Simulation summary

Q: What does r²SCAN give for W2AuPd3 in Pmm2 (+2.4% uniaxial strain along [001], other dimensions held) (remark: without LO-TO splitting)?
A: The top optical phonon is 202 cm⁻¹.

Task: estimate the GGA-PBEsol result for RhW in Pmma.
Answer: lowest optical phonon at the zone centre (negative if imaginary) 90.38 cm⁻¹

Task: estimate the PET-OMAD-S (machine-learned potential) result for La2B3C in Imm2.
Answer: lowest optical phonon at the zone centre (negative if imaginary) 104.2 cm⁻¹

Task: estimate the MACE-MPA-0 (machine-learned potential) result for ordered Sn0.1Ge0.9 in I-4m2.
Answer: volume 24.4 Å³ per atom

Task: estimate the r²SCAN result for Ni5Co in P4/mmm (-0.8% axial strain in the [110] direction).
Answer: net moment 0.93 μB per atom

Task: estimate the GAM result for TiAl2 in P2/m.
Answer: density of states within about 0.2 eV of the Fermi level 0.598 states/eV per atom, Drude plasma energy (mean over directions) 3.803 eV and resistivity times mean free path, ρλ (mean over directions) 14.12 10⁻¹⁶ Ω m²

Q: What does GGA-PBEsol give for ordered In0.8Al0.2N in R3m (-1.5% axial strain in the [1-100] direction)?
A: The calculated band gap is 0.00 eV.

Task: estimate the HSE result for ZnCuTiMg in F-43m.
Answer: lowest optical phonon at the zone centre (negative if imaginary) 128.2 cm⁻¹

Task: estimate the PET-MAD-S 1.6 (machine-learned potential) result for LuLiSeTe in P3m1.
Answer: shear modulus (Hill average) 12.08 GPa, Young's modulus (Hill average) 32.74 GPa, elastic constant C11 79.36 GPa, elastic constant C12 22.64 GPa, elastic constant C13 20.87 GPa and elastic constant C33 56.89 GPa

Q: What does PET-OMAD-S (machine-learned potential) give for ordered Cs2S0.5Se0.5 in R-3m?
A: The volume is 44.9 Å³ per atom.

Q: What does GGA-PBEsol give for MgTe in R3m ((0001) in-plane biaxial strain of +0.5%)?
A: The energy relative to the unstrained cell is 0.307 meV/atom and the mean in-plane stress, positive in tension is 0.294 GPa.

Q: What does MACE-MPA-0+D3(BJ) (machine-learned potential) give for ZrHf2S3Se3 in P3m1 (1 GPa)?
A: The volume is 22.4 Å³ per atom.

Task: estimate the LDA (VWN) result for MoTi3 in Immm.
Answer: density of states within about 0.2 eV of the Fermi level 1.344 states/eV per atom and mean Fermi velocity 2.680 10⁵ m/s

Task: estimate the SevenNet-0 (machine-learned potential) result for Ni2TaZr3 in Fmm2.
Answer: lowest optical phonon at the zone centre (negative if imaginary) 68.30 cm⁻¹

Q: What does PET-OMAD-S+D3(BJ) (machine-learned potential) give for BaBi2O4 in C2/m (+1.2% biaxial strain in the (100) plane)?
A: The lowest optical phonon at the zone centre (negative if imaginary) is 41.34 cm⁻¹.

Task: estimate the r²SCAN result for Sn2Al4Ca3 in P-62m.
Answer: calculated band gap 0.00 eV